Computed values

compound, space group, system, theory, remark, result
4H-carborundum, -, "boron–vacancy defect pair (B_C–v_Si), hk pair with h on the C sublattice and k on the Si sublattice, net magnetic moment 1 μB when the charge is -2 and 0 μB when it is -3", HSE06, "the same atoms are lower as another defect; such barriers missed their lab check, and real ones can be far lower", classical capture barrier from the configuration-coordinate curves (electron capture at charge -2) 0.02 eV; Marcus capture barrier (electron capture at charge -2) 0.02 eV
"amorphous mixed oxide of indium, gallium and zinc in the atomic proportions 3:1:2", -, "Ga atom (bonded to 4 O; 2.84 Å from the defect) at interstitial H (charge -1; as a hydroxyl; nearest metals Ga at 2.3 Å, Zn at 2.6 Å, In at 2.7 Å, Ga at 2.8 Å and In at 2.8 Å)", r2SCAN, "not checked against measurements; a learned potential made the glass; it may ionize in a larger cell; metals trap two of the electrons, and in HSE06 such forms are almost never as stable as charge +1; without the cell's charged background, about 0.2 eV higher per unit of positive charge; with the core hole its sign may differ", initial-state Ga 1s binding-energy shift (relative to its element's mean in the defect-free film) 0.12 eV; initial-state Ga 1s binding-energy shift (relative to the same atom without the defect) 0.12 eV
polar orthorhombic (Pca21) ZrO2 with Mg on 6.25% of the cation sites and compensating vacancies on 3.12% of the O sites, -, "(001) film at +2% biaxial strain, one quasi-random Zr30Mg2O62 cell, uniform polarization reversal through the tetragonal structure", r²SCAN+rVV10, the tetragonal structure is distorted, mean travel of the anions relative to the cations 0.448 Å; effective charge of an anion over its travel -1.90 e
bond scission in Ir(CH₂CHCH₂)(CO)₃* to give Ir(CH₂CHCH₂)(CO)₂* and CO* on Ir(211) with a pre-existing CH₂CHCH₂ adlayer of density 2.2 nm⁻², -, supercell area of 1.82 nm², optB88-vdW//rev-vdW-DF2, the same calculation in rev-vdW-DF2 missed its lab check on clean surfaces' barriers; it may split as it lands, activation barrier from the adsorbed reactant 0.33 eV
amorphous Ga2O3, -, "O atom (neighbours Ga at 1.90 Å (which has 5 O), Ga at 1.90 Å (5 O), Ga at 1.95 Å (6 O)), defect-free, quenched sample 8, 1 eV broadening, energy scale calibrated to ZnO's measured peak", LAK with a full core hole on r²SCAN geometries, such values missed their lab check; a learned potential made the glass, onset of the O K-edge absorption (where the cross-section reaches 0.25 Mb) 532.31 eV; centroid of the O K-edge absorption (over 528 to 548 eV) 539.23 eV; peak energy of the O K-edge absorption (1st of 2 peaks) 533.9 eV; peak energy of the O K-edge absorption (2nd of 2 peaks) 540.8 eV
α-quartz SiO2(10-10) with 7.6 vicinal silanols per nm², -, "reaction O-H* + Si2Cl6 → O-Si(SiCl3)Cl2* + HCl (first ligand exchange; SiCl3 = trichlorosilyl), 1.31 nm² cell", HSE06-D3(BJ)//r²SCAN+rVV10, -, "calculated gap of the thin slab with its surface states (before the step) 7.55 eV; highest occupied level of the slab (before the step, relative to vacuum) -9.41 eV; lowest unoccupied level of the slab (before the step, relative to vacuum) -1.87 eV; calculated gap of the thin slab with its surface states (after the step, with any gaseous product gone) 6.83 eV; highest occupied level of the slab (after the step, with any gaseous product gone, relative to vacuum) -8.48 eV; lowest unoccupied level of the slab (after the step, with any gaseous product gone, relative to vacuum) -1.65 eV"
SiH3Cl adsorbed on Si-terminated MnP-type RhSi(011) (axes b < a < c) precovered with 4.4 CH2CHCH2 per nm², -, supercell area of 1.58 nm², optB88-vdW//rev-vdW-DF2, the same calculation in rev-vdW-DF2 missed its lab check on clean surfaces; an adsorbed state may be short-lived; it binds differently on the clean surface, change in adsorption energy from the clean surface (positive if weaker) 0.12 eV
zinc-blende GeSi, -, "iron dopant on a silicon site (Fe_Si), an ordered alloy, charge -2, spin 2, about Td symmetry, nucleus: Fe with 4 Ge at 2.43 Å, part of the defect and with the most spin", r²SCAN on HSE06 geometries, -, net spin on the atom (in its Voronoi cell) 3.710 electrons
O vacancy with added 2 H near the interface of amorphous Al2O3 on ZnO(11-20), -, "in the ZnO, 0.5 Å away from interface 1", r2SCAN, one site in one model; the passivant doesn't stay bonded at the defect; a nearby site is lower; a lower state of another sort isn't counted; the same calculation in HSE06 missed its lab check, transition level above valence band of ZnO (+4/+2) 0.30 eV
β-Si₃N₄(0001) slab covered with 6.0 Cl/nm² and 6.0 NH/nm², -, "etch step (*N)2(*NH)SiCl + HCl(g) + H2O(g) → (*N)2SiCl2···*NH2 + H2O(g) (HCl adding across the Si-N back bond (to *NH), with H2O as the proton's relay), cell area 1.50 nm²", HSE06-D3(BJ)//r²SCAN+rVV10 with a ωB97M-V cluster correction, r2SCAN+rVV10 missed its lab check on barriers; a higher saddle may lie on the way; a lower path may exist, "activation barrier (from the adsorbed state) 2.08 eV; transition-state energy (relative to the separated reactants) 1.55 eV; reverse barrier (from an intermediate) 0.55 eV; overall barrier (largest rise from any state to a later one, desorption included) 2.33 eV"
CH₂CHCH(ads) on Ni₂Al₃(101̄1) with Al termination, -, -, r²SCAN+rVV10//rev-vdW-DF2, the same calculation in rev-vdW-DF2 missed its lab check, formation energy (against CH4(g) and H2(g)) 2.48 eV
"fluorinated (111) surface of cubic bixbyite In₂O₃, 3.4 F atoms/nm²", -, "reaction In(OiPr)2* + F* + iPrOH(g) → In(OiPr)3* + HF(g) at a top In atom (originally bonded to 3 O and 3 F), 1.78 nm² supercell", r²SCAN+rVV10, not checked against measurements; a state may be metastable, reaction energy of the ligand's uptake 0.17 eV
CuAu-I ordered InGaAs2, P-4m2, "As on Ga's site, net spin 0 μB at charge +2 and 1 μB at charge +1", HISS + one-dimensional multiphonon theory with HSE06 coupling, "such values missed their lab check badly, and real capture can be far faster", direct multiphonon capture cross-section at 300 K (electron capture at charge +2) 8.4e-15 cm²; direct multiphonon capture cross-section at 300 K (hole capture at charge +1) 1.2e-18 cm²
the reaction SiH2Cl2* → SiH2Cl* + Cl* on Co/Si-terminated CoSi(100) precovered with 2.6 acac per nm², -, "1.56 nm² cell, acac: acetylacetonate", harmonic transition-state theory on r²SCAN+rVV10//rev-vdW-DF2, "the same calculation in rev-vdW-DF2 missed its lab check on clean surfaces' barriers; the barrier may be too low, as DFT didn't follow the whole path; the slab's lower magnetic state isn't used", "log10 of the backward rate constant in s⁻¹ (300 °C, per site at unit coverages) 0.6; log10 of the reaction probability per collision from the gas (300 °C, if the layer doesn't block it) -6.9"
indium monophosphide, -, "carbon–vacancy defect pair (C_P–v_P), charge +1, spin 1/2, about Cs symmetry, nucleus: P with 4 In at 2.53 to 2.58 Å, 2.53 Å from the atom with the most spin", r²SCAN on HSE06 geometries, this charge is never the stable one, net spin on the atom (in its Voronoi cell) 0.043 electrons
Rh_i in amorphous Si₄O₅N₂, -, "q = 0, cell-to-cell mean", r2SCAN, a learned potential made the glass, Bader charge of Rh (at the transition state of migration) 0.09 e; net spin moment (at the transition state of migration) 1 μB; distance from Rh to its nearest atom (at the transition state of migration) 2.25 Å; strain energy of the glass (at the transition state of migration) 0.80 eV